Relaxed structures from a DFT study of Ag on Al's site in GaAlSb2 (P-4m2)

They can include metastable forms and reference structures, such as a clean host or a free molecule. Learned potentials proposed many of the starting structures, and made any amorphous part.

A periodic cell (24 Al, 24 Ga and 48 Sb atoms), relaxed in r2SCAN+rVV10:
96
Lattice="8.6766 0 -12.2576 4.3383 13.0149 -6.1288 8.6766 4.3383 12.2576" pbc="T T T"
Al 10.845 10.847 -15.322
Sb 10.846 8.678 -13.782
Sb 10.847 13.016 -13.782
Sb 15.187 13.017 -13.784
Ga 8.679 4.338 -12.258
Ga 8.679 8.675 -12.257
Ga 13.016 8.675 -12.257
Ga 8.679 13.013 -12.257
Ga 13.018 13.013 -12.259
Sb 8.676 2.169 -10.736
Sb 8.676 6.506 -10.734
Sb 13.014 6.505 -10.735
Sb 8.676 10.844 -10.734
Sb 13.014 10.844 -10.735
Sb 17.353 15.183 -10.734
Al 6.507 2.17 -9.194
Al 10.846 2.171 -9.195
Al 10.845 6.51 -9.192
Al 6.506 10.847 -9.193
Al 10.846 10.847 -9.193
Al 15.183 10.846 -9.193
Sb 6.508 4.34 -7.655
Sb 10.848 4.34 -7.654
Sb 6.508 8.678 -7.653
Sb 10.846 8.678 -7.652
Sb 15.185 8.678 -7.651
Sb 6.509 13.017 -7.653
Sb 10.848 13.017 -7.655
Sb 15.184 13.016 -7.654
Ga 4.341 4.338 -6.129
Ga 8.678 4.337 -6.131
Ga 13.016 4.337 -6.129
Ga 4.34 8.674 -6.128
Ga 8.677 8.675 -6.128
Ga 13.016 8.675 -6.128
Ga 4.341 13.013 -6.128
Ga 8.68 13.013 -6.13
Ga 13.016 13.014 -6.129
Ga 17.353 13.014 -6.129
Sb 4.338 2.169 -4.607
Sb 8.677 2.168 -4.608
Sb 4.338 6.507 -4.605
Sb 8.675 6.506 -4.606
Sb 13.013 6.506 -4.605
Sb 4.338 10.844 -4.605
Sb 8.676 10.844 -4.606
Sb 13.014 10.845 -4.606
Sb 17.351 10.845 -4.606
Sb 13.014 15.183 -4.605
Sb 17.351 15.182 -4.605
Al 2.169 2.17 -3.065
Al 6.507 2.171 -3.067
Al 10.845 2.171 -3.064
Al 6.507 6.51 -3.064
Al 10.844 6.509 -3.064
Al 15.181 6.509 -3.062
Al 6.507 10.847 -3.065
Al 10.845 10.846 -3.064
Al 15.183 10.847 -3.063
Al 19.52 10.848 -3.066
Al 15.183 15.186 -3.062
Sb 2.17 4.34 -1.526
Sb 6.509 4.34 -1.525
Sb 10.847 4.341 -1.523
Sb 15.184 4.34 -1.521
Sb 6.508 8.678 -1.523
Sb 10.847 8.678 -1.523
Sb 15.184 8.678 -1.522
Sb 10.847 13.016 -1.524
Sb 15.185 13.016 -1.522
Ga 4.34 4.337 -0.002
Ga 8.678 4.337 0
Ga 13.015 4.337 0.002
Ga 8.678 8.675 0.001
Ga 13.016 8.674 0.002
Ga 8.678 13.014 0
Ga 13.015 13.013 0
Sb 4.339 2.168 1.521
Sb 8.674 6.506 1.524
Sb 13.012 6.506 1.526
Sb 8.676 10.845 1.523
Sb 13.012 10.844 1.523
Sb 13.013 15.182 1.524
Al 6.506 2.171 3.065
Al 6.505 6.509 3.065
Al 10.843 6.509 3.067
Al 10.844 10.847 3.066
Al 15.182 10.848 3.063
Al 10.844 15.186 3.067
Sb 6.509 4.341 4.606
Sb 10.846 4.34 4.608
Sb 10.846 8.678 4.607
Sb 10.846 13.016 4.607
Ga 8.677 4.337 6.131
Ga 8.677 8.674 6.131
Sb 8.674 6.505 7.654

A periodic cell (12 Al, 12 Ga and 24 Sb atoms), relaxed in HSE06:
48
Lattice="-4.3383 -8.6766 -6.1288 4.3383 -8.6766 6.1288 -8.6766 4.3383 6.1288" pbc="T T T"
Al -2.167 -10.845 -3.062
Al -6.506 -6.506 -3.062
Al -2.169 -6.507 -3.063
Sb -2.171 -13.016 -1.533
Sb -6.51 -8.677 -1.533
Sb -2.169 -8.676 -1.532
Sb -6.508 -4.337 -1.532
Sb -2.171 -4.339 -1.533
Ga -0.002 -13.014 0.002
Ga -4.34 -8.676 0.002
Ga -0.001 -8.677 0.003
Ga -8.678 -4.338 0.002
Ga -4.34 -4.339 0.003
Ga -0.001 -4.338 0.002
Ga -0.001 -0.001 0.003
Sb 0.001 -15.184 1.527
Sb -4.338 -10.846 1.527
Sb 0.002 -10.848 1.529
Sb -8.676 -6.507 1.527
Sb -4.336 -6.509 1.529
Sb 0.001 -6.507 1.527
Sb -8.674 -2.171 1.529
Sb -4.338 -2.169 1.527
Sb 0.002 -2.171 1.529
Al -6.506 -10.845 3.067
Al -2.169 -10.845 3.066
Al 2.171 -10.845 3.067
Al -6.507 -6.507 3.066
Al -2.167 -6.506 3.067
Al 2.17 -6.507 3.066
Al -6.506 -2.168 3.067
Al -2.169 -2.169 3.066
Sb -6.51 -13.016 4.596
Sb -6.508 -8.676 4.596
Sb -2.171 -8.677 4.596
Sb 2.169 -8.676 4.596
Sb -6.51 -4.339 4.596
Sb -2.169 -4.337 4.596
Sb -6.508 0.001 4.596
Ga -4.34 -8.677 6.132
Ga -0.001 -8.676 6.131
Ga -4.34 -4.338 6.131
Ga -0.001 -4.339 6.132
Ga -4.34 -0.001 6.132
Sb -4.338 -6.507 7.656
Sb 0.002 -6.509 7.658
Sb -4.336 -2.171 7.658
Al -2.169 -6.507 9.194

The host's own cell (1 Al, 1 Ga and 2 Sb atoms), relaxed in HSE06 with the lattice held:
4
Lattice="4.3383 0 0 0 4.3383 0 0 0 6.1288" pbc="T T T"
Ga 0 0 0
Sb 0 2.169 1.528
Al 2.169 2.169 3.064
Sb 2.169 0 4.601

A periodic cell (1 Ag, 11 Al, 12 Ga and 24 Sb atoms, charge +2), relaxed in HSE06:
48
Lattice="-4.3383 -8.6766 -6.1288 4.3383 -8.6766 6.1288 -8.6766 4.3383 6.1288" pbc="T T T"
Ga -4.341 -8.639 -6.093
Al -6.632 -6.495 -3.061
Sb -2.159 -8.771 -1.557
Sb -6.506 -8.682 -1.558
Sb -2.169 -4.287 -1.551
Sb -2.17 -13.032 -1.491
Sb -6.551 -4.309 -1.502
Ga -4.339 -8.676 -0.051
Ga -0.006 -13.019 0.03
Ga -4.35 -4.376 -0.046
Ga -8.703 -4.33 0.069
Sb -4.346 -10.848 1.519
Sb -0.044 -10.849 1.548
Sb -8.624 -6.543 1.53
Sb -4.332 -6.53 1.512
Sb -0.015 -6.529 1.523
Sb -4.243 -2.18 1.492
Sb 0.019 -2.175 1.491
Sb -8.551 -2.16 1.638
Sb -0.092 -15.159 1.653
Al 2.141 -10.773 3.039
Al -10.817 -6.574 2.99
Ag -10.828 -2.187 3.026
Al -2.113 -2.189 3.048
Al -6.503 -10.823 3.078
Al -2.209 -10.81 3.081
Al -6.479 -6.528 3.086
Al -2.178 -6.512 3.059
Al -6.366 -2.202 3.067
Sb -2.195 -8.665 4.644
Sb -6.473 -4.36 4.619
Sb -2.173 -4.347 4.592
Sb -6.472 -0.015 4.601
Sb -6.506 -12.971 4.659
Sb -6.502 -8.691 4.661
Sb 2.15 -8.635 4.662
Ga -0.029 -8.659 6.147
Ga -8.677 -4.34 6.08
Ga -4.316 -4.335 6.137
Ga -0.022 -4.33 6.115
Ga -8.662 -0.044 6.068
Ga -4.309 -0.031 6.118
Ga -4.352 -8.667 6.2
Sb -4.343 -6.486 7.702
Sb -0.092 -6.482 7.671
Sb -4.33 -2.175 7.674
Al -6.513 -2.164 9.163
Al -2.208 -6.483 9.254

A periodic cell (1 Ag, 11 Al, 12 Ga and 24 Sb atoms, net moment 2 μB), relaxed in HSE06:
48
Lattice="-4.3383 -8.6766 -6.1288 4.3383 -8.6766 6.1288 -8.6766 4.3383 6.1288" pbc="T T T"
Al -6.566 -6.505 -3.103
Sb -2.183 -13.016 -1.534
Sb -6.503 -8.664 -1.547
Sb -2.154 -8.722 -1.515
Sb -6.517 -4.341 -1.536
Sb -2.151 -4.307 -1.513
Ga -0.027 -17.314 0.009
Ga -0.032 -13.044 0.008
Ga -8.664 -8.679 -0.008
Ga -4.333 -8.682 -0.017
Ga -8.671 -4.318 0.027
Ga -4.333 -4.344 -0.024
Sb -4.35 -10.855 1.527
Sb -0.02 -10.87 1.527
Sb -8.65 -6.514 1.525
Sb -4.339 -6.513 1.515
Sb 0 -6.512 1.515
Sb -4.279 -2.167 1.516
Sb 0.023 -2.143 1.514
Sb -0.055 -15.178 1.563
Sb -8.592 -2.165 1.566
Al -10.827 -6.513 3.042
Ag -10.842 -2.176 3.032
Al -6.512 -10.841 3.081
Al -2.184 -10.838 3.069
Al 2.147 -10.836 3.056
Al -6.494 -6.517 3.081
Al -2.168 -6.501 3.052
Al -6.436 -2.174 3.054
Al -2.129 -2.165 3.062
Sb -6.512 -13 4.632
Sb -6.514 -8.685 4.629
Sb -2.178 -8.668 4.597
Sb 2.149 -8.667 4.602
Sb -6.498 -4.339 4.602
Sb -2.178 -4.338 4.59
Sb -6.496 -0.002 4.599
Ga -0.016 -8.671 6.129
Ga -8.68 -4.351 6.121
Ga -4.338 -4.339 6.133
Ga -0.016 -4.337 6.12
Ga -8.669 0.008 6.119
Ga -4.336 -8.69 6.157
Sb -4.353 -6.507 7.667
Sb -0.065 -6.5 7.654
Sb -4.334 -2.168 7.655
Al -2.203 -6.494 9.22
Al -6.513 -2.166 9.174

A periodic cell (1 Ag, 11 Al, 12 Ga and 24 Sb atoms, charge -1, net moment 1 μB), relaxed in HSE06:
48
Lattice="-4.3383 -8.6766 -6.1288 4.3383 -8.6766 6.1288 -8.6766 4.3383 6.1288" pbc="T T T"
Al -6.508 -6.513 -3.125
Al -2.157 -10.775 -3.045
Sb -2.192 -12.988 -1.552
Sb -6.483 -4.363 -1.553
Sb -6.498 -8.647 -1.516
Sb -2.173 -8.65 -1.454
Sb -2.16 -4.336 -1.449
Ga -0.042 -13.058 -0.01
Ga -4.329 -8.693 0.032
Ga -0.014 -8.697 0.022
Ga -8.681 -8.649 -0.001
Ga -8.628 -4.292 -0.004
Ga -4.33 -4.306 0.018
Ga -0.001 -4.293 0.028
Sb -0.017 -15.187 1.518
Sb 0.001 -10.886 1.522
Sb -8.669 -6.476 1.533
Sb -4.349 -6.495 1.537
Sb 0.015 -6.497 1.522
Sb -8.654 -2.156 1.524
Sb 0.022 -2.11 1.543
Sb -4.355 -10.867 1.559
Sb -4.309 -2.139 1.558
Al -2.159 -6.485 3.047
Al -6.508 -2.147 3.033
Al -6.521 -10.851 3.094
Al -2.159 -10.855 3.066
Al 2.157 -10.901 3.068
Al -6.508 -6.503 3.087
Ag -10.846 -2.157 3.054
Al -2.141 -2.141 3.082
Sb -6.502 -13.02 4.626
Sb -6.514 -8.676 4.618
Sb -2.156 -8.658 4.563
Sb 2.154 -8.695 4.571
Sb -6.524 -4.314 4.598
Sb -2.187 -4.327 4.601
Sb -6.519 0.012 4.604
Ga -4.304 -8.711 6.117
Ga -0.004 -8.675 6.118
Ga 4.306 -8.635 6.115
Ga -4.362 -4.338 6.134
Ga -0.013 -4.334 6.127
Sb -4.356 -6.526 7.649
Sb -0.037 -6.506 7.653
Sb -4.337 -2.156 7.654
Al -2.197 -6.496 9.198
Al -6.51 -2.16 9.187

A periodic cell (1 Ag, 11 Al, 12 Ga and 24 Sb atoms, charge -2), relaxed in HSE06:
48
Lattice="-4.3383 -8.6766 -6.1288 4.3383 -8.6766 6.1288 -8.6766 4.3383 6.1288" pbc="T T T"
Al -6.493 -6.517 -3.127
Al -2.159 -10.822 -3.009
Sb -2.191 -13.024 -1.556
Sb -6.472 -4.371 -1.553
Sb -6.487 -8.654 -1.517
Sb -2.169 -8.686 -1.514
Sb -2.151 -4.331 -1.514
Ga -0.047 -13.069 0.005
Ga -8.68 -8.651 -0.007
Ga -4.294 -8.713 0.011
Ga -0.046 -8.722 0.005
Ga -8.621 -4.3 0.002
Ga -4.288 -4.296 -0.006
Ga -0.041 -4.275 0.019
Sb -0.002 -15.198 1.511
Sb 0.013 -10.886 1.529
Sb -8.675 -6.49 1.537
Sb -4.337 -6.499 1.507
Sb 0.012 -6.503 1.486
Sb -8.653 -2.165 1.513
Sb 0.036 -2.12 1.549
Sb -4.36 -10.871 1.56
Sb -4.314 -2.149 1.559
Al -2.152 -6.493 3.031
Al 2.153 -6.506 3.049
Al -6.513 -2.148 3.035
Al -6.524 -10.862 3.1
Al -2.156 -10.865 3.065
Al 2.148 -10.874 3.113
Al -6.495 -6.51 3.07
Ag -10.838 -2.172 3.058
Al -2.136 -2.142 3.076
Sb -6.509 -13.028 4.632
Sb -6.517 -8.677 4.615
Sb -2.155 -8.659 4.56
Sb 2.146 -8.673 4.563
Sb -6.53 -4.325 4.593
Sb -2.183 -4.334 4.593
Sb -6.534 0.005 4.609
Ga -4.304 -8.715 6.126
Ga -0.004 -8.678 6.125
Ga 4.29 -8.638 6.128
Ga -4.362 -4.35 6.131
Ga -0.01 -4.344 6.13
Sb -4.338 -2.162 7.646
Sb -4.369 -6.527 7.657
Sb -0.038 -6.512 7.66
Al -2.202 -6.501 9.203

A periodic cell (1 Ag, 11 Al, 12 Ga and 24 Sb atoms, charge +1, net moment 1 μB), relaxed in HSE06:
48
Lattice="-4.3383 -8.6766 -6.1288 4.3383 -8.6766 6.1288 -8.6766 4.3383 6.1288" pbc="T T T"
Al -6.562 -6.522 -3.124
Sb -6.502 -8.675 -1.555
Sb -2.187 -13.018 -1.544
Sb -2.14 -8.715 -1.491
Sb -6.516 -4.357 -1.542
Sb -2.147 -4.339 -1.485
Ga -0.035 -13.057 -0.022
Ga -4.338 -8.69 -0.026
Ga -4.344 -4.365 -0.026
Ga -8.677 -4.343 0.003
Sb -4.343 -10.873 1.516
Sb -0.023 -10.899 1.521
Sb -8.648 -6.528 1.518
Sb -4.342 -6.531 1.522
Sb 0.002 -6.528 1.528
Sb -4.281 -2.176 1.512
Sb 0.015 -2.147 1.509
Sb -0.043 -15.189 1.554
Sb -8.6 -2.184 1.562
Al -10.825 -6.501 3.015
Al -2.172 -6.517 3.049
Ag -10.847 -2.188 3.03
Al -6.44 -2.194 3.045
Al -6.507 -10.852 3.059
Al -2.184 -10.853 3.056
Al -6.498 -6.529 3.074
Al -2.132 -2.182 3.055
Sb -6.51 -13.015 4.614
Sb -6.516 -8.704 4.619
Sb -2.183 -8.689 4.595
Sb 2.15 -8.698 4.596
Sb -6.495 -4.356 4.601
Sb -2.179 -4.354 4.586
Sb -6.49 -0.016 4.594
Ga -4.345 -8.702 6.136
Ga -0.016 -8.689 6.11
Ga 4.317 -8.655 6.108
Ga -8.661 -4.362 6.123
Ga -4.335 -4.351 6.119
Ga -0.016 -4.35 6.102
Ga -8.652 -0.014 6.117
Ga -4.322 -0.021 6.106
Sb -0.06 -6.515 7.642
Sb -4.332 -2.184 7.649
Sb -4.346 -6.524 7.656
Al -6.523 -6.54 9.154
Al -2.197 -6.515 9.2
Al -6.504 -2.182 9.161

A periodic cell (1 Ag, 11 Al, 12 Ga and 24 Sb atoms), relaxed in HSE06:
48
Lattice="-4.3383 -8.6766 -6.1288 4.3383 -8.6766 6.1288 -8.6766 4.3383 6.1288" pbc="T T T"
Al -6.515 -6.538 -3.144
Sb -2.188 -12.994 -1.564
Sb -6.486 -4.386 -1.565
Sb -6.502 -8.666 -1.528
Sb -2.173 -8.655 -1.43
Sb -2.167 -4.371 -1.423
Ga -0.034 -13.082 -0.039
Ga -4.346 -8.703 0.028
Ga 0.007 -8.706 0.016
Ga -8.628 -4.314 -0.027
Ga -4.35 -4.338 0.016
Sb -0.016 -15.212 1.516
Sb -4.346 -10.894 1.543
Sb -0.005 -10.918 1.504
Sb -8.662 -6.493 1.52
Sb -4.356 -6.518 1.547
Sb 0.017 -6.517 1.531
Sb -8.662 -2.18 1.527
Sb -4.305 -2.154 1.546
Sb 0.011 -2.127 1.527
Al -2.157 -10.878 3.048
Al -2.162 -6.506 3.042
Al -10.832 -6.431 3.042
Ag -10.849 -2.175 3.049
Al -6.504 -2.175 3.015
Al -6.515 -10.87 3.068
Al -6.515 -6.523 3.085
Al -2.144 -2.166 3.072
Sb -6.493 -13.04 4.605
Sb -6.511 -8.706 4.606
Sb -2.156 -8.686 4.553
Sb 2.163 -8.738 4.562
Sb -2.185 -4.35 4.593
Sb -6.519 -4.333 4.592
Sb -6.509 -0.011 4.59
Ga -4.304 -8.737 6.094
Ga -0.001 -8.702 6.092
Ga -4.359 -4.355 6.119
Ga -0.01 -4.354 6.104
Ga -8.655 0.01 6.141
Ga -4.34 0.004 6.113
Sb -4.344 -6.553 7.63
Sb -0.035 -6.531 7.633
Sb -4.335 -2.177 7.644
Al -6.513 -6.613 9.152
Al -2.19 -6.522 9.175
Al -6.5 -2.183 9.173
Ga -4.355 -4.324 12.211

A periodic cell (1 Ag, 11 Al, 12 Ga and 24 Sb atoms, charge +2, net moment 2 μB), relaxed in HSE06:
48
Lattice="-4.3383 -8.6766 -6.1288 4.3383 -8.6766 6.1288 -8.6766 4.3383 6.1288" pbc="T T T"
Al -6.502 -6.506 -3.06
Ag -2.16 -6.504 -3.018
Sb -2.175 -13.01 -1.514
Sb -6.504 -8.671 -1.527
Sb -2.172 -8.74 -1.467
Sb -6.507 -4.328 -1.518
Sb -2.184 -4.279 -1.452
Ga -4.353 -8.685 0.005
Ga -8.692 -4.363 -0.023
Ga -4.361 -4.331 0.02
Sb -0.017 -15.174 1.491
Sb -4.338 -10.865 1.538
Sb -8.666 -6.519 1.517
Sb -4.337 -6.513 1.534
Sb 0.001 -6.514 1.54
Sb -8.664 -2.171 1.488
Sb -0.018 -2.147 1.54
Sb -0.005 -10.861 1.555
Sb -4.353 -2.147 1.552
Al -10.838 -6.509 3.018
Al -6.514 -10.839 3.051
Al -2.18 -10.835 3.069
Al -6.507 -6.502 3.055
Al -2.169 -6.497 3.059
Al -6.531 -2.175 3.087
Al -2.178 -2.17 3.074
Sb -6.5 -13.016 4.58
Sb -6.503 -8.676 4.589
Sb -2.17 -8.669 4.602
Sb 2.164 -8.668 4.628
Sb -6.508 -4.349 4.611
Sb -2.176 -4.34 4.602
Sb -6.511 0.01 4.608
Ga -4.348 -8.653 6.105
Ga -0.01 -8.679 6.123
Ga -8.662 -8.64 6.095
Ga -8.668 -4.346 6.13
Ga -4.337 -4.336 6.12
Ga -0.008 -4.332 6.116
Ga -8.663 -0.003 6.13
Ga -4.336 -0.014 6.11
Sb 0.009 -6.503 7.646
Sb -4.325 -6.507 7.657
Sb -4.338 -2.172 7.65
Al -6.492 -6.503 9.168
Al -2.157 -6.515 9.18
Al -6.497 -2.165 9.169
Ga -4.313 -4.36 12.224

A periodic cell (12 Al, 12 Ga and 24 Sb atoms), relaxed in DD-RSH-CAM:
48
Lattice="-4.3383 -8.6766 -6.1288 4.3383 -8.6766 6.1288 -8.6766 4.3383 6.1288" pbc="T T T"
Al -2.168 -10.845 -3.062
Al -6.506 -6.506 -3.062
Al -2.169 -6.507 -3.063
Sb -2.171 -13.015 -1.542
Sb -6.509 -8.677 -1.542
Sb -2.169 -8.676 -1.541
Sb -6.508 -4.337 -1.541
Sb -2.171 -4.339 -1.542
Ga -0.001 -13.015 0.002
Ga -4.34 -8.676 0.002
Ga -0.001 -8.677 0.003
Ga -8.678 -4.338 0.002
Ga -4.339 -4.339 0.003
Ga -0.001 -4.338 0.002
Ga -0.001 -0.001 0.003
Sb 0 -15.184 1.536
Sb -4.338 -10.846 1.536
Sb 0.002 -10.847 1.538
Sb -8.676 -6.508 1.536
Sb -4.337 -6.509 1.538
Sb 0 -6.507 1.536
Sb -8.675 -2.171 1.538
Sb -4.338 -2.169 1.536
Sb 0.002 -2.171 1.538
Al -6.506 -10.845 3.067
Al -2.169 -10.845 3.066
Al 2.171 -10.845 3.067
Al -6.507 -6.507 3.066
Al -2.168 -6.506 3.067
Al 2.17 -6.507 3.066
Al -6.506 -2.168 3.067
Al -2.169 -2.168 3.066
Sb -6.509 -13.015 4.587
Sb -6.508 -8.676 4.588
Sb -2.171 -8.677 4.587
Sb 2.169 -8.676 4.588
Sb -6.509 -4.339 4.587
Sb -2.169 -4.337 4.588
Sb -6.508 0.001 4.588
Ga -4.339 -8.677 6.132
Ga -0.001 -8.676 6.131
Ga -4.34 -4.338 6.131
Ga -0.001 -4.339 6.132
Ga -4.339 -0.001 6.132
Sb -4.338 -6.508 7.665
Sb 0.002 -6.509 7.666
Sb -4.336 -2.171 7.666
Al -2.169 -6.507 9.195

The host's own cell (1 Al, 1 Ga and 2 Sb atoms), relaxed in DD-RSH-CAM with the lattice held:
4
Lattice="4.3383 0 0 0 4.3383 0 0 0 6.1288" pbc="T T T"
Ga 0 0 0
Sb 0 2.169 1.535
Al 2.169 2.169 3.064
Sb 2.169 0 4.594

A periodic cell (1 Ag, 11 Al, 12 Ga and 24 Sb atoms, charge +2), relaxed in DD-RSH-CAM:
48
Lattice="-4.3383 -8.6766 -6.1288 4.3383 -8.6766 6.1288 -8.6766 4.3383 6.1288" pbc="T T T"
Ga -4.343 -8.637 -6.092
Al -6.636 -6.494 -3.063
Sb -2.16 -8.783 -1.562
Sb -6.506 -8.682 -1.565
Sb -2.171 -4.276 -1.555
Sb -2.17 -13.034 -1.498
Sb -6.552 -4.309 -1.509
Ga -4.338 -8.678 -0.052
Ga -0.007 -13.021 0.03
Ga -4.351 -4.377 -0.047
Ga -8.702 -4.328 0.068
Sb -4.348 -10.847 1.527
Sb -8.622 -6.544 1.535
Sb -4.333 -6.531 1.518
Sb -0.015 -6.53 1.528
Sb -4.237 -2.181 1.497
Sb 0.022 -2.176 1.494
Sb -0.043 -10.849 1.555
Sb -8.542 -2.159 1.64
Sb -0.099 -15.158 1.658
Al 2.139 -10.768 3.042
Al -10.816 -6.579 2.989
Ag -10.825 -2.188 3.03
Al -2.109 -2.189 3.047
Al -6.503 -10.822 3.08
Al -2.21 -10.809 3.081
Al -6.479 -6.528 3.086
Al -2.178 -6.511 3.058
Al -6.361 -2.203 3.066
Sb -2.196 -8.663 4.636
Sb -6.473 -4.36 4.613
Sb -2.173 -4.347 4.586
Sb -6.471 -0.016 4.596
Sb -6.507 -12.97 4.654
Sb -6.501 -8.69 4.656
Sb 2.149 -8.631 4.657
Ga -0.029 -8.659 6.147
Ga -8.678 -4.343 6.08
Ga -4.316 -4.335 6.136
Ga -0.021 -4.329 6.115
Ga -8.664 -0.044 6.067
Ga -4.308 -0.033 6.118
Ga -4.351 -8.668 6.2
Sb -4.346 -6.485 7.709
Sb -0.098 -6.481 7.678
Sb -4.33 -2.176 7.682
Al -6.514 -2.163 9.162
Al -2.211 -6.483 9.258

A periodic cell (1 Ag, 11 Al, 12 Ga and 24 Sb atoms, net moment 2 μB), relaxed in DD-RSH-CAM:
48
Lattice="-4.3383 -8.6766 -6.1288 4.3383 -8.6766 6.1288 -8.6766 4.3383 6.1288" pbc="T T T"
Al -6.571 -6.505 -3.106
Sb -6.503 -8.663 -1.553
Sb -2.184 -13.019 -1.541
Sb -2.156 -8.732 -1.518
Sb -6.516 -4.343 -1.544
Sb -2.153 -4.297 -1.516
Ga -0.028 -17.314 0.009
Ga -0.033 -13.044 0.007
Ga -8.663 -8.679 -0.009
Ga -4.333 -8.684 -0.016
Ga -0.005 -8.692 -0.008
Ga -8.669 -4.317 0.025
Ga -4.334 -4.343 -0.023
Sb -4.352 -10.856 1.535
Sb -0.019 -10.871 1.535
Sb -8.65 -6.513 1.53
Sb -4.34 -6.513 1.521
Sb 0 -6.512 1.519
Sb -4.274 -2.167 1.523
Sb 0.026 -2.142 1.521
Sb -0.061 -15.178 1.568
Sb -8.585 -2.165 1.569
Al -10.826 -6.517 3.043
Al -2.168 -6.5 3.05
Ag -10.839 -2.176 3.036
Al -6.512 -10.841 3.083
Al -2.185 -10.838 3.068
Al 2.146 -10.832 3.058
Al -6.495 -6.516 3.081
Al -6.432 -2.174 3.053
Al -2.125 -2.165 3.062
Sb -6.512 -13.001 4.628
Sb -6.513 -8.684 4.625
Sb -2.178 -8.666 4.589
Sb 2.148 -8.663 4.596
Sb -6.498 -4.338 4.596
Sb -2.177 -4.337 4.584
Sb -6.496 -0.003 4.594
Ga -0.017 -8.671 6.129
Ga -4.338 -4.34 6.132
Ga -0.015 -4.337 6.119
Ga -8.67 0.01 6.119
Ga -4.334 -8.69 6.156
Sb -4.355 -6.507 7.673
Sb -0.071 -6.5 7.66
Sb -4.333 -2.168 7.662
Al -2.207 -6.494 9.222
Al -6.513 -2.166 9.172

A periodic cell (1 Ag, 11 Al, 12 Ga and 24 Sb atoms, charge -1, net moment 1 μB), relaxed in DD-RSH-CAM:
48
Lattice="-4.3383 -8.6766 -6.1288 4.3383 -8.6766 6.1288 -8.6766 4.3383 6.1288" pbc="T T T"
Al -6.512 -6.514 -3.129
Al -2.155 -10.779 -3.044
Sb -2.193 -12.99 -1.56
Sb -6.482 -4.366 -1.561
Sb -2.172 -8.661 -1.456
Sb -6.498 -8.645 -1.522
Sb -2.16 -4.324 -1.451
Ga -0.044 -13.059 -0.013
Ga -4.329 -8.696 0.033
Ga -0.013 -8.7 0.024
Ga -8.681 -8.649 -0.002
Ga -8.625 -4.292 -0.006
Ga -4.33 -4.304 0.019
Ga 0 -4.289 0.029
Sb -0.022 -15.188 1.52
Sb 0.001 -10.889 1.529
Sb -8.669 -6.476 1.538
Sb -4.35 -6.495 1.542
Sb 0.016 -6.496 1.525
Sb -8.648 -2.156 1.528
Sb -4.357 -10.869 1.568
Sb -4.306 -2.137 1.566
Sb 0.025 -2.108 1.551
Al -2.158 -6.483 3.044
Al -6.505 -2.147 3.032
Al -6.522 -10.852 3.097
Al -2.159 -10.856 3.065
Al 2.156 -10.897 3.07
Al -6.508 -6.502 3.088
Ag -10.846 -2.156 3.058
Al -2.138 -2.14 3.083
Sb -6.502 -13.022 4.623
Sb -6.514 -8.675 4.614
Sb -2.154 -8.656 4.555
Sb 2.153 -8.693 4.563
Sb -6.525 -4.313 4.592
Sb -2.186 -4.327 4.595
Sb -6.52 0.012 4.599
Ga -4.301 -8.711 6.115
Ga -0.003 -8.675 6.117
Ga 4.303 -8.637 6.112
Ga -4.362 -4.338 6.134
Ga -0.012 -4.335 6.126
Sb -4.358 -6.526 7.654
Sb -0.042 -6.507 7.659
Sb -4.336 -2.156 7.66
Al -2.2 -6.496 9.198
Al -6.51 -2.16 9.185

A periodic cell (1 Ag, 11 Al, 12 Ga and 24 Sb atoms, charge -2), relaxed in DD-RSH-CAM:
48
Lattice="-4.3383 -8.6766 -6.1288 4.3383 -8.6766 6.1288 -8.6766 4.3383 6.1288" pbc="T T T"
Al -6.497 -6.518 -3.13
Al -2.157 -10.825 -3.007
Sb -2.192 -13.027 -1.563
Sb -6.471 -4.373 -1.56
Sb -6.488 -8.652 -1.523
Sb -2.169 -8.694 -1.513
Sb -2.151 -4.323 -1.514
Ga -0.049 -13.068 0.002
Ga -8.679 -8.651 -0.007
Ga -4.295 -8.715 0.013
Ga -0.044 -8.725 0.007
Ga -8.619 -4.302 -0.001
Ga -4.29 -4.294 -0.004
Ga -0.039 -4.271 0.021
Sb -0.01 -15.199 1.51
Sb 0.013 -10.888 1.536
Sb -8.675 -6.491 1.542
Sb -4.337 -6.499 1.512
Sb 0.012 -6.502 1.489
Sb -8.643 -2.165 1.514
Sb -4.362 -10.872 1.569
Sb -4.311 -2.148 1.566
Sb 0.039 -2.119 1.558
Al -2.151 -6.492 3.029
Al 2.153 -6.506 3.045
Al -6.509 -2.148 3.036
Al -6.526 -10.862 3.103
Al -2.157 -10.865 3.065
Al 2.148 -10.871 3.115
Al -6.495 -6.509 3.07
Ag -10.838 -2.173 3.057
Al -2.134 -2.141 3.078
Sb -6.509 -13.03 4.628
Sb -6.516 -8.675 4.61
Sb -2.154 -8.658 4.551
Sb 2.145 -8.67 4.555
Sb -6.53 -4.324 4.587
Sb -2.183 -4.334 4.587
Sb -6.534 0.005 4.604
Ga -4.301 -8.713 6.124
Ga -0.004 -8.678 6.125
Ga 4.288 -8.641 6.125
Ga -4.362 -4.351 6.13
Ga -0.01 -4.344 6.131
Sb -4.372 -6.526 7.662
Sb -0.043 -6.512 7.666
Sb -4.337 -2.162 7.652
Al -2.206 -6.502 9.203
